crystal  case  method  remark  net spin magnetic moment per cell [Bohr magnetons]  maximum atom-resolved spin moment [Bohr magnetons]
stannite-type Cu2CdGeTe4  Sc_{Cd}, site fraction 1/4  r2SCAN+D3(BJ)-ATM  doubtful  0.281  0.089